Relaxed structures from a DFT study of these cases:
- a 2-atom Re cluster on bare RuAl(110)
- a single Re adatom on bare RuAl(110)
- a 3-atom Re cluster on bare RuAl(110)
- a 4-atom Re cluster on bare RuAl(110)
- a 5-atom Re cluster on bare RuAl(110)
- a 6-atom Re cluster on bare RuAl(110)

They can include metastable forms and reference structures, such as a clean host or a free molecule. Learned potentials proposed many of the starting structures, and made any amorphous part.

A slab (Al32Re5Ru32, net moment 3.3 μB), relaxed in r2SCAN+rVV10 with the first 32 atoms held:
69
Lattice="11.9071 0 0 -5.9535 8.4196 0 0 0 24.8" pbc="T T F"
Al 1.488 0 2
Al 4.465 0 2
Al 7.442 0 2
Al 10.419 0 2
Ru 0 2.105 2
Ru 2.977 2.105 2
Ru 5.954 2.105 2
Ru 8.93 2.105 2
Al -1.488 4.21 2
Al 1.488 4.21 2
Al 4.465 4.21 2
Al 7.442 4.21 2
Ru -2.977 6.315 2
Ru 0 6.315 2
Ru 2.977 6.315 2
Ru 5.954 6.315 2
Ru 0 0 4.105
Ru 2.977 0 4.105
Ru 5.954 0 4.105
Ru 8.93 0 4.105
Al -1.488 2.105 4.105
Al 1.488 2.105 4.105
Al 4.465 2.105 4.105
Al 7.442 2.105 4.105
Ru -2.977 4.21 4.105
Ru 0 4.21 4.105
Ru 2.977 4.21 4.105
Ru 5.954 4.21 4.105
Al -4.465 6.315 4.105
Al -1.488 6.315 4.105
Al 1.488 6.315 4.105
Al 4.465 6.315 4.105
Al 1.44 4.206 6.135
Al 4.516 4.209 6.145
Al 1.509 0.007 6.24
Al 4.417 0.017 6.186
Ru -0.022 2.102 6.193
Ru 2.978 2.136 6.202
Ru 6 2.095 6.233
Ru 8.922 2.069 6.227
Al -1.539 4.203 6.171
Al 7.492 4.216 6.172
Ru -2.975 6.328 6.207
Ru -0.03 6.322 6.22
Ru 2.976 6.292 6.239
Ru 5.979 6.311 6.216
Al 1.501 8.396 6.183
Al 4.494 8.405 6.152
Al 1.393 2.062 8.222
Al 4.569 2.125 8.221
Al 1.367 6.224 8.241
Ru 11.86 0.003 8.305
Al 10.363 2.102 8.318
Ru 2.967 4.175 8.257
Ru -2.986 4.251 8.326
Al -1.535 6.339 8.33
Al 4.547 6.285 8.279
Al -4.42 6.4 8.333
Al 7.5 2.128 8.372
Ru -0.082 4.156 8.365
Ru 6.037 4.223 8.379
Ru -0.008 8.398 8.353
Ru 3.02 8.377 8.406
Ru 3.019 0.151 8.474
Re 1.528 8.117 10.141
Re 2.991 2.292 10.258
Re 1.442 4.084 10.261
Re 4.489 4.147 10.259
Re 2.867 6.022 10.295

A slab (Al32Re5Ru32), relaxed in RPBE with the first 32 atoms held:
69
Lattice="11.9071 0 0 -5.9535 8.4196 0 0 0 24.8" pbc="T T F"
Al 1.488 0 2
Al 4.465 0 2
Al 7.442 0 2
Al 10.419 0 2
Ru 0 2.105 2
Ru 2.977 2.105 2
Ru 5.954 2.105 2
Ru 8.93 2.105 2
Al -1.488 4.21 2
Al 1.488 4.21 2
Al 4.465 4.21 2
Al 7.442 4.21 2
Ru -2.977 6.315 2
Ru 0 6.315 2
Ru 2.977 6.315 2
Ru 5.954 6.315 2
Ru 0 0 4.105
Ru 2.977 0 4.105
Ru 5.954 0 4.105
Ru 8.93 0 4.105
Al -1.488 2.105 4.105
Al 1.488 2.105 4.105
Al 4.465 2.105 4.105
Al 7.442 2.105 4.105
Ru -2.977 4.21 4.105
Ru 0 4.21 4.105
Ru 2.977 4.21 4.105
Ru 5.954 4.21 4.105
Al -4.465 6.315 4.105
Al -1.488 6.315 4.105
Al 1.488 6.315 4.105
Al 4.465 6.315 4.105
Al 4.424 0.02 6.241
Ru -0.024 2.101 6.237
Al -1.531 4.204 6.221
Al 1.441 4.208 6.196
Al 4.514 4.209 6.206
Al 7.484 4.214 6.221
Al 1.502 8.394 6.244
Al 4.483 8.401 6.205
Al 1.51 0.011 6.289
Ru 2.978 2.139 6.257
Ru 5.999 2.093 6.276
Ru 8.923 2.069 6.275
Ru -2.975 6.33 6.254
Ru -0.029 6.323 6.271
Ru 2.976 6.286 6.295
Ru 5.98 6.313 6.265
Al 1.382 2.071 8.327
Al 4.58 2.132 8.324
Ru 11.858 0 8.387
Al 10.36 2.102 8.431
Ru 2.966 4.173 8.379
Ru -2.988 4.251 8.409
Al 1.371 6.232 8.356
Al -1.536 6.344 8.447
Al 4.545 6.277 8.395
Al 7.5 2.12 8.482
Ru -0.092 4.162 8.472
Ru 6.05 4.226 8.487
Al -4.417 6.406 8.451
Ru -0.007 8.401 8.463
Ru 3.022 8.379 8.522
Ru 3.017 0.15 8.579
Re 1.526 8.14 10.305
Re 2.992 2.255 10.397
Re 1.432 4.066 10.424
Re 4.501 4.132 10.42
Re 2.864 6.026 10.46

A slab (Al32Re5Ru32, net moment 2.6 μB), relaxed in r2SCAN+rVV10 with the first 32 atoms held:
69
Lattice="11.9071 0 0 -5.9535 8.4196 0 0 0 24.8" pbc="T T F"
Al 1.488 0 2
Al 4.465 0 2
Al 7.442 0 2
Al 10.419 0 2
Ru 0 2.105 2
Ru 2.977 2.105 2
Ru 5.954 2.105 2
Ru 8.93 2.105 2
Al -1.488 4.21 2
Al 1.488 4.21 2
Al 4.465 4.21 2
Al 7.442 4.21 2
Ru -2.977 6.315 2
Ru 0 6.315 2
Ru 2.977 6.315 2
Ru 5.954 6.315 2
Ru 0 0 4.105
Ru 2.977 0 4.105
Ru 5.954 0 4.105
Ru 8.93 0 4.105
Al -1.488 2.105 4.105
Al 1.488 2.105 4.105
Al 4.465 2.105 4.105
Al 7.442 2.105 4.105
Ru -2.977 4.21 4.105
Ru 0 4.21 4.105
Ru 2.977 4.21 4.105
Ru 5.954 4.21 4.105
Al -4.465 6.315 4.105
Al -1.488 6.315 4.105
Al 1.488 6.315 4.105
Al 4.465 6.315 4.105
Al 1.541 0 6.145
Al 4.527 0 6.13
Al 7.381 0 6.131
Al 10.366 0 6.145
Ru 0 2.058 6.232
Ru 3.022 2.113 6.2
Ru 5.954 2.134 6.197
Ru 8.886 2.113 6.2
Al -1.465 4.178 6.242
Al 1.465 4.178 6.242
Al 4.488 4.242 6.242
Al 7.419 4.242 6.242
Ru -2.932 6.307 6.2
Ru 0 6.286 6.197
Ru 2.932 6.306 6.2
Ru 5.954 6.361 6.232
Al 1.655 2.082 8.223
Al 10.252 2.082 8.223
Al -4.298 6.338 8.223
Al 4.298 6.338 8.223
Ru 0 0 8.323
Ru 3.203 0 8.302
Ru 5.953 0 8.309
Ru 8.704 0 8.303
Al 4.555 2.214 8.335
Al 7.352 2.214 8.335
Ru -2.977 4.21 8.331
Ru 2.977 4.21 8.331
Al -1.399 6.205 8.335
Al 1.399 6.205 8.335
Ru 0 3.969 8.561
Ru 5.954 4.45 8.561
Re 1.734 0 10.188
Re 10.173 0 10.188
Re 0 1.822 10.184
Re 5.954 6.598 10.184
Re 0 0.001 11.888

A slab (Al32Re5Ru32), relaxed in RPBE with the first 32 atoms held:
69
Lattice="11.9071 0 0 -5.9535 8.4196 0 0 0 24.8" pbc="T T F"
Al 1.488 0 2
Al 4.465 0 2
Al 7.442 0 2
Al 10.419 0 2
Ru 0 2.105 2
Ru 2.977 2.105 2
Ru 5.954 2.105 2
Ru 8.93 2.105 2
Al -1.488 4.21 2
Al 1.488 4.21 2
Al 4.465 4.21 2
Al 7.442 4.21 2
Ru -2.977 6.315 2
Ru 0 6.315 2
Ru 2.977 6.315 2
Ru 5.954 6.315 2
Ru 0 0 4.105
Ru 2.977 0 4.105
Ru 5.954 0 4.105
Ru 8.93 0 4.105
Al -1.488 2.105 4.105
Al 1.488 2.105 4.105
Al 4.465 2.105 4.105
Al 7.442 2.105 4.105
Ru -2.977 4.21 4.105
Ru 0 4.21 4.105
Ru 2.977 4.21 4.105
Ru 5.954 4.21 4.105
Al -4.465 6.315 4.105
Al -1.488 6.315 4.105
Al 1.488 6.315 4.105
Al 4.465 6.315 4.105
Al 1.541 0 6.206
Al 4.517 0 6.181
Al 7.39 0 6.181
Al 10.366 0 6.206
Ru 3.021 2.115 6.248
Ru 5.954 2.132 6.243
Ru 8.886 2.115 6.248
Ru -2.933 6.305 6.248
Ru 0 6.288 6.243
Ru 2.933 6.305 6.248
Ru 0 2.056 6.287
Al -1.461 4.177 6.297
Al 1.462 4.177 6.297
Al 4.492 4.243 6.297
Al 7.415 4.243 6.297
Ru 5.954 6.364 6.287
Al 1.656 2.073 8.331
Al 10.251 2.074 8.331
Al -4.298 6.346 8.331
Al 4.298 6.346 8.331
Ru 0 0 8.448
Ru 3.208 0 8.409
Ru 5.954 0 8.397
Ru 8.699 0 8.41
Ru -2.977 4.21 8.415
Ru 2.977 4.21 8.415
Al 4.559 2.214 8.453
Al 7.348 2.214 8.453
Al -1.394 6.206 8.454
Al 1.395 6.206 8.454
Ru 0 3.97 8.693
Ru 5.954 4.449 8.693
Re 0 1.839 10.341
Re 5.954 6.581 10.341
Re 1.75 0 10.351
Re 10.158 0 10.351
Re 0 0 12.073

A slab (Al32Re6Ru32), relaxed in PBEsol with the first 32 atoms held:
70
Lattice="11.9071 0 0 -5.9535 8.4196 0 0 0 24.8" pbc="T T F"
Al 1.488 0 2
Al 4.465 0 2
Al 7.442 0 2
Al 10.419 0 2
Ru 0 2.105 2
Ru 2.977 2.105 2
Ru 5.954 2.105 2
Ru 8.93 2.105 2
Al -1.488 4.21 2
Al 1.488 4.21 2
Al 4.465 4.21 2
Al 7.442 4.21 2
Ru -2.977 6.315 2
Ru 0 6.315 2
Ru 2.977 6.315 2
Ru 5.954 6.315 2
Ru 0 0 4.105
Ru 2.977 0 4.105
Ru 5.954 0 4.105
Ru 8.93 0 4.105
Al -1.488 2.105 4.105
Al 1.488 2.105 4.105
Al 4.465 2.105 4.105
Al 7.442 2.105 4.105
Ru -2.977 4.21 4.105
Ru 0 4.21 4.105
Ru 2.977 4.21 4.105
Ru 5.954 4.21 4.105
Al -4.465 6.315 4.105
Al -1.488 6.315 4.105
Al 1.488 6.315 4.105
Al 4.465 6.315 4.105
Al 4.466 0.04 6.148
Al -1.489 4.192 6.126
Ru -2.983 6.323 6.125
Ru 0.007 6.323 6.126
Al 1.438 0.007 6.202
Al 7.493 0.007 6.202
Al 10.419 0.018 6.247
Ru 0.014 2.115 6.241
Ru 2.946 2.1 6.246
Ru 5.985 2.1 6.246
Ru 8.916 2.115 6.241
Al 1.51 4.201 6.211
Al 4.465 4.178 6.238
Al 7.421 4.201 6.211
Ru 3.019 6.307 6.174
Ru 5.911 6.307 6.174
Al 1.506 6.296 8.038
Al 7.425 6.295 8.037
Al -1.489 6.353 8.037
Ru 2.993 0.049 8.299
Ru 5.938 0.049 8.3
Ru -2.879 4.173 8.329
Ru -0.098 4.173 8.329
Al 10.419 1.978 8.374
Al 1.457 2.108 8.404
Al 7.474 2.107 8.404
Al 4.465 2.177 8.371
Ru 2.913 4.221 8.448
Ru 6.017 4.221 8.448
Al 4.465 6.296 8.372
Ru -5.893 8.364 8.473
Ru 2.917 8.365 8.474
Re 1.085 5.046 10.215
Re 7.843 5.046 10.215
Re -4.029 7.406 10.234
Re 1.05 7.405 10.236
Re -1.488 7.692 10.28
Re -1.488 5.382 10.383

A slab (Al32Re6Ru32), relaxed in PBEsol with the first 32 atoms held:
70
Lattice="11.9071 0 0 -5.9535 8.4196 0 0 0 24.8" pbc="T T F"
Al 1.488 0 2
Al 4.465 0 2
Al 7.442 0 2
Al 10.419 0 2
Ru 0 2.105 2
Ru 2.977 2.105 2
Ru 5.954 2.105 2
Ru 8.93 2.105 2
Al -1.488 4.21 2
Al 1.488 4.21 2
Al 4.465 4.21 2
Al 7.442 4.21 2
Ru -2.977 6.315 2
Ru 0 6.315 2
Ru 2.977 6.315 2
Ru 5.954 6.315 2
Ru 0 0 4.105
Ru 2.977 0 4.105
Ru 5.954 0 4.105
Ru 8.93 0 4.105
Al -1.488 2.105 4.105
Al 1.488 2.105 4.105
Al 4.465 2.105 4.105
Al 7.442 2.105 4.105
Ru -2.977 4.21 4.105
Ru 0 4.21 4.105
Ru 2.977 4.21 4.105
Ru 5.954 4.21 4.105
Al -4.465 6.315 4.105
Al -1.488 6.315 4.105
Al 1.488 6.315 4.105
Al 4.465 6.315 4.105
Al 7.442 0.032 6.141
Al 1.489 4.179 6.141
Ru -0.003 6.315 6.123
Ru 2.98 6.315 6.122
Al 1.488 0.028 6.238
Al 4.431 0.01 6.207
Al 10.453 0.01 6.207
Ru -0.02 2.113 6.246
Ru 2.997 2.112 6.246
Ru 5.933 2.098 6.246
Ru 8.951 2.097 6.246
Al -1.522 4.2 6.208
Al 4.498 4.2 6.207
Al 7.442 4.182 6.238
Ru -3.022 6.315 6.175
Ru 5.999 6.314 6.175
Al -1.502 6.314 8.02
Al 1.488 6.316 8.037
Al 4.479 6.314 8.02
Ru 6.01 0.037 8.325
Ru 8.873 0.037 8.324
Ru 0.06 4.173 8.325
Ru 2.917 4.173 8.326
Al 1.489 2.007 8.374
Al -1.487 2.105 8.4
Al 4.464 2.105 8.4
Al 7.442 2.202 8.373
Al -4.465 6.314 8.373
Ru -2.915 4.241 8.469
Ru 5.891 4.241 8.469
Ru -2.914 8.387 8.47
Ru 5.892 8.387 8.47
Re -1.123 5.128 10.202
Re 4.099 5.127 10.204
Re -1.122 7.497 10.204
Re 4.098 7.497 10.203
Re 1.489 5.176 10.341
Re 1.488 7.468 10.337

A slab (Al32Re6Ru32), relaxed in PBEsol with the first 32 atoms held:
70
Lattice="11.9071 0 0 -5.9535 8.4196 0 0 0 24.8" pbc="T T F"
Al 1.488 0 2
Al 4.465 0 2
Al 7.442 0 2
Al 10.419 0 2
Ru 0 2.105 2
Ru 2.977 2.105 2
Ru 5.954 2.105 2
Ru 8.93 2.105 2
Al -1.488 4.21 2
Al 1.488 4.21 2
Al 4.465 4.21 2
Al 7.442 4.21 2
Ru -2.977 6.315 2
Ru 0 6.315 2
Ru 2.977 6.315 2
Ru 5.954 6.315 2
Ru 0 0 4.105
Ru 2.977 0 4.105
Ru 5.954 0 4.105
Ru 8.93 0 4.105
Al -1.488 2.105 4.105
Al 1.488 2.105 4.105
Al 4.465 2.105 4.105
Al 7.442 2.105 4.105
Ru -2.977 4.21 4.105
Ru 0 4.21 4.105
Ru 2.977 4.21 4.105
Ru 5.954 4.21 4.105
Al -4.465 6.315 4.105
Al -1.488 6.315 4.105
Al 1.488 6.315 4.105
Al 4.465 6.315 4.105
Al 7.495 0.005 6.124
Al -4.509 8.417 6.145
Al 4.406 8.412 6.14
Al 4.506 0.005 6.16
Ru -0.042 2.114 6.209
Ru 5.984 2.107 6.226
Ru 8.933 2.123 6.201
Al -1.535 4.24 6.19
Al 1.502 4.181 6.188
Al 4.491 4.186 6.153
Al 7.47 4.227 6.246
Ru 0.056 6.307 6.216
Ru 2.974 6.271 6.213
Ru 5.92 6.311 6.186
Ru -2.974 6.36 6.228
Ru 2.973 2.076 6.257
Al 1.325 1.998 8.238
Al 7.284 6.263 8.217
Al -1.299 6.364 8.218
Ru 6.173 0.04 8.302
Ru 8.894 0.048 8.282
Al 4.553 2.061 8.307
Ru -0.011 4.179 8.345
Ru 5.891 4.206 8.296
Al 4.385 6.293 8.346
Ru -3.009 8.382 8.341
Ru 5.764 8.371 8.299
Al 10.351 2.154 8.361
Al 7.522 2.271 8.366
Ru 3.037 4.146 8.393
Al 1.558 6.287 8.365
Ru -2.896 4.43 8.526
Re 1.559 3.842 10.123
Re -2.946 6.492 10.158
Re -4.735 8.211 10.213
Re -1.245 8.362 10.198
Re 2.806 1.715 10.347
Re -2.936 8.286 11.918

A slab (Al32Re6Ru32, net moment 3.7 μB), relaxed in r2SCAN+rVV10 with the first 32 atoms held:
70
Lattice="11.9071 0 0 -5.9535 8.4196 0 0 0 24.8" pbc="T T F"
Al 1.488 0 2
Al 4.465 0 2
Al 7.442 0 2
Al 10.419 0 2
Ru 0 2.105 2
Ru 2.977 2.105 2
Ru 5.954 2.105 2
Ru 8.93 2.105 2
Al -1.488 4.21 2
Al 1.488 4.21 2
Al 4.465 4.21 2
Al 7.442 4.21 2
Ru -2.977 6.315 2
Ru 0 6.315 2
Ru 2.977 6.315 2
Ru 5.954 6.315 2
Ru 0 0 4.105
Ru 2.977 0 4.105
Ru 5.954 0 4.105
Ru 8.93 0 4.105
Al -1.488 2.105 4.105
Al 1.488 2.105 4.105
Al 4.465 2.105 4.105
Al 7.442 2.105 4.105
Ru -2.977 4.21 4.105
Ru 0 4.21 4.105
Ru 2.977 4.21 4.105
Ru 5.954 4.21 4.105
Al -4.465 6.315 4.105
Al -1.488 6.315 4.105
Al 1.488 6.315 4.105
Al 4.465 6.315 4.105
Al 4.465 0.041 6.149
Al -1.488 4.192 6.126
Ru -2.982 6.323 6.139
Ru 0.006 6.323 6.139
Al 1.44 0.007 6.205
Al 7.491 0.007 6.205
Al 10.419 0.016 6.242
Ru 0.013 2.112 6.244
Ru 2.947 2.105 6.247
Ru 5.983 2.105 6.248
Ru 8.917 2.112 6.244
Al 1.508 4.202 6.213
Al 4.465 4.182 6.234
Al 7.423 4.202 6.213
Ru 3.013 6.308 6.184
Ru 5.917 6.308 6.184
Al 1.505 6.297 8.046
Al 7.426 6.297 8.046
Al -1.488 6.354 8.044
Ru 2.994 0.045 8.315
Ru 5.936 0.045 8.316
Al 4.465 2.179 8.347
Ru -2.881 4.18 8.345
Ru -0.096 4.18 8.345
Al 4.465 6.297 8.343
Al 10.419 1.981 8.356
Al 1.457 2.108 8.385
Al 7.474 2.108 8.385
Ru 2.918 4.225 8.465
Ru 6.013 4.225 8.465
Ru -5.898 8.363 8.494
Ru 2.922 8.363 8.493
Re 1.084 5.046 10.232
Re 7.845 5.047 10.232
Re -4.029 7.411 10.251
Re 1.051 7.41 10.252
Re -1.489 7.693 10.306
Re -1.488 5.391 10.409

A slab (Al32Re6Ru32), relaxed in RPBE with the first 32 atoms held:
70
Lattice="11.9071 0 0 -5.9535 8.4196 0 0 0 24.8" pbc="T T F"
Al 1.488 0 2
Al 4.465 0 2
Al 7.442 0 2
Al 10.419 0 2
Ru 0 2.105 2
Ru 2.977 2.105 2
Ru 5.954 2.105 2
Ru 8.93 2.105 2
Al -1.488 4.21 2
Al 1.488 4.21 2
Al 4.465 4.21 2
Al 7.442 4.21 2
Ru -2.977 6.315 2
Ru 0 6.315 2
Ru 2.977 6.315 2
Ru 5.954 6.315 2
Ru 0 0 4.105
Ru 2.977 0 4.105
Ru 5.954 0 4.105
Ru 8.93 0 4.105
Al -1.488 2.105 4.105
Al 1.488 2.105 4.105
Al 4.465 2.105 4.105
Al 7.442 2.105 4.105
Ru -2.977 4.21 4.105
Ru 0 4.21 4.105
Ru 2.977 4.21 4.105
Ru 5.954 4.21 4.105
Al -4.465 6.315 4.105
Al -1.488 6.315 4.105
Al 1.488 6.315 4.105
Al 4.465 6.315 4.105
Al 4.465 0.033 6.21
Al -1.488 4.197 6.186
Ru -2.983 6.322 6.185
Ru 0.007 6.322 6.186
Ru 3.014 6.306 6.234
Ru 5.917 6.306 6.234
Al 1.442 0.003 6.263
Al 7.489 0.003 6.263
Al 10.419 0.018 6.296
Ru 0.012 2.115 6.289
Ru 2.947 2.099 6.291
Ru 5.983 2.099 6.292
Ru 8.918 2.115 6.289
Al 1.507 4.204 6.272
Al 4.465 4.176 6.287
Al 7.424 4.204 6.272
Al 1.502 6.293 8.156
Al 7.429 6.293 8.156
Al -1.488 6.358 8.158
Ru 2.984 0.046 8.423
Ru 5.946 0.046 8.423
Al 10.419 1.994 8.465
Al 1.453 2.108 8.493
Al 7.477 2.108 8.493
Al 4.465 2.162 8.458
Ru -2.886 4.181 8.458
Ru -0.091 4.181 8.458
Al 4.465 6.293 8.465
Ru 2.933 4.214 8.568
Ru 5.998 4.214 8.568
Ru -5.914 8.367 8.604
Ru 2.937 8.367 8.604
Re 1.098 5.04 10.395
Re 7.832 5.04 10.395
Re -4.05 7.415 10.407
Re 1.073 7.414 10.408
Re -1.488 7.719 10.462
Re -1.488 5.392 10.571

A slab (Al32Re6Ru32, net moment 3.3 μB), relaxed in r2SCAN+rVV10 with the first 32 atoms held:
70
Lattice="11.9071 0 0 -5.9535 8.4196 0 0 0 24.8" pbc="T T F"
Al 1.488 0 2
Al 4.465 0 2
Al 7.442 0 2
Al 10.419 0 2
Ru 0 2.105 2
Ru 2.977 2.105 2
Ru 5.954 2.105 2
Ru 8.93 2.105 2
Al -1.488 4.21 2
Al 1.488 4.21 2
Al 4.465 4.21 2
Al 7.442 4.21 2
Ru -2.977 6.315 2
Ru 0 6.315 2
Ru 2.977 6.315 2
Ru 5.954 6.315 2
Ru 0 0 4.105
Ru 2.977 0 4.105
Ru 5.954 0 4.105
Ru 8.93 0 4.105
Al -1.488 2.105 4.105
Al 1.488 2.105 4.105
Al 4.465 2.105 4.105
Al 7.442 2.105 4.105
Ru -2.977 4.21 4.105
Ru 0 4.21 4.105
Ru 2.977 4.21 4.105
Ru 5.954 4.21 4.105
Al -4.465 6.315 4.105
Al -1.488 6.315 4.105
Al 1.488 6.315 4.105
Al 4.465 6.315 4.105
Al 7.497 0.008 6.128
Al -4.507 8.417 6.141
Al 4.405 8.413 6.144
Al 4.504 0.005 6.155
Ru -0.037 2.113 6.217
Ru 5.979 2.107 6.23
Ru 8.933 2.125 6.209
Al -1.534 4.238 6.189
Al 1.503 4.183 6.19
Al 4.495 4.189 6.158
Al 7.466 4.225 6.25
Ru 0.053 6.308 6.221
Ru 2.973 6.275 6.218
Ru 5.924 6.311 6.193
Ru -2.973 6.355 6.231
Ru 2.972 2.079 6.261
Al 1.332 2.002 8.236
Al 7.295 6.258 8.209
Al -1.309 6.362 8.209
Ru 6.161 0.038 8.318
Ru 8.891 0.046 8.306
Al 4.547 2.064 8.296
Al 10.354 2.146 8.347
Ru 5.895 4.21 8.326
Al 4.386 6.295 8.33
Ru -3.008 8.38 8.349
Ru 5.778 8.367 8.313
Al 7.518 2.269 8.352
Ru 3.033 4.149 8.416
Ru -0.013 4.176 8.365
Al 1.555 6.286 8.351
Ru -2.893 4.425 8.548
Re 1.557 3.842 10.143
Re -2.943 6.488 10.174
Re -4.731 8.209 10.225
Re -1.246 8.359 10.212
Re 2.805 1.712 10.363
Re -2.934 8.283 11.937

A slab (Al32Re6Ru32), relaxed in RPBE with the first 32 atoms held:
70
Lattice="11.9071 0 0 -5.9535 8.4196 0 0 0 24.8" pbc="T T F"
Al 1.488 0 2
Al 4.465 0 2
Al 7.442 0 2
Al 10.419 0 2
Ru 0 2.105 2
Ru 2.977 2.105 2
Ru 5.954 2.105 2
Ru 8.93 2.105 2
Al -1.488 4.21 2
Al 1.488 4.21 2
Al 4.465 4.21 2
Al 7.442 4.21 2
Ru -2.977 6.315 2
Ru 0 6.315 2
Ru 2.977 6.315 2
Ru 5.954 6.315 2
Ru 0 0 4.105
Ru 2.977 0 4.105
Ru 5.954 0 4.105
Ru 8.93 0 4.105
Al -1.488 2.105 4.105
Al 1.488 2.105 4.105
Al 4.465 2.105 4.105
Al 7.442 2.105 4.105
Ru -2.977 4.21 4.105
Ru 0 4.21 4.105
Ru 2.977 4.21 4.105
Ru 5.954 4.21 4.105
Al -4.465 6.315 4.105
Al -1.488 6.315 4.105
Al 1.488 6.315 4.105
Al 4.465 6.315 4.105
Al 1.448 0 6.202
Al 4.502 0.005 6.214
Al 7.49 0.006 6.179
Al -1.53 4.239 6.244
Al 1.502 4.183 6.249
Al 4.487 4.187 6.212
Ru 5.926 6.311 6.239
Al 4.413 8.413 6.193
Ru -0.035 2.114 6.267
Ru 2.972 2.076 6.318
Ru 5.979 2.107 6.279
Ru 8.934 2.126 6.254
Al 7.466 4.227 6.301
Ru 0.049 6.306 6.269
Ru 2.974 6.274 6.265
Ru -2.974 6.356 6.285
Al 7.296 6.273 8.315
Al -1.312 6.37 8.317
Ru 6.159 0.042 8.422
Ru 8.898 0.046 8.389
Al 1.333 2.014 8.357
Al 4.546 2.061 8.415
Ru 5.9 4.208 8.409
Al 4.387 6.295 8.442
Ru 5.775 8.376 8.419
Al 10.352 2.153 8.462
Al 7.522 2.263 8.467
Ru -0.013 4.185 8.473
Ru 3.031 4.153 8.53
Al 1.555 6.29 8.462
Ru -3.006 8.388 8.478
Ru -2.901 4.42 8.661
Re 1.553 3.871 10.308
Re -2.945 6.472 10.328
Re -4.749 8.203 10.387
Re -1.228 8.354 10.38
Re 2.801 1.725 10.533
Re -2.931 8.279 12.125
